Simulation summary

- beta-Li3TaO4 (C2/c), (10-1) surface: r2SCAN meta-GGA surface energy γ 0.9 J/m²
- orthorhombic Bi2Pd (Pnnm), (101) slab: r2SCAN meta-GGA surface energy γ 0.5 J/m²